formula & symmetry & method & G [GPa] & elastic modulus [GPa] \\
\hline
PSi & P6$_3$/mmc, hexagonal & r2SCAN+rVV10 & 31 & 75 \\
LaMg$_2$Pd & Cmcm, orthorhombic & r²SCAN & 25 & 65 \\
La8Ac3TlPo12 & P-3m1 & r²SCAN & 18 & 49 \\
CaHfZrN3 & C2/m & GGA-PBEsol & 160 & 383 \\
Br$_2$STh$_2$ & R$\bar{3}$m, rhombohedral & r2SCAN+rVV10 & 15 & 39 \\
Fe$_2$MgO$_6$Pd & R3, rhombohedral & r2SCAN+U & 86 & 224 \\
Au$_3$Be$_4$Pd & R3, rhombohedral & r²SCAN & 38 & 106 \\
AgCdGaSiP2S2 & P-421m & r²SCAN & 27 & 72 \\
HLiNd$_2$O$_3$ & Immm, orthorhombic & r²SCAN & 95 & 234 \\
ordered spinel Ge$_3$Li$_2$NiO$_8$ & - & r2SCAN+U & 87 & 218 \\
RuB & P63/mmc & r²SCAN & 128 & 338 \\
ordered Sn$_{0.5}$Si$_{3.5}$N$_5$ & P2$_1$/m, monoclinic & r²SCAN & 75 & 187 \\
Ga$_3$Pd$_5$Y$_2$ & Cmc2$_1$, orthorhombic & r²SCAN & 38 & 104 \\
Bi5O5ICl4 & P4/ncc & r2SCAN+rVV10 & 19 & 48 \\
Bi$_2$Ir & P2$_1$/c, monoclinic & r²SCAN & 56 & 141 \\
MgRhIrS4 & Imma & r²SCAN & 42 & 111 \\
CdHfN$_2$ & I$\bar{4}$2d, tetragonal & r2SCAN+rVV10 & 42 & 116 \\
MgV2F6 & C2/m & r²SCAN & 21 & 57 \\
BePtO3 & R-3c & r²SCAN & 114 & 296 \\
Fe8Co7Ni & P4/mmm & r²SCAN & 101 & 259 \\
GeHfIr$_3$RhSb$_3$Ti$_3$ & R3m, rhombohedral & r²SCAN & 56 & 151 \\
Ba$_9$Br$_{16}$Sn$_5$ & R$\bar{3}$m, rhombohedral & r²SCAN & 10 & 27 \\
BiF$_{16}$La$_2$Rb$_4$Sb & P1, triclinic & r²SCAN & 21 & 54 \\
B$_4$Be$_4$O$_{21}$Si$_4$Sr$_3$ & P2$_1$, monoclinic & r²SCAN & 81 & 194 \\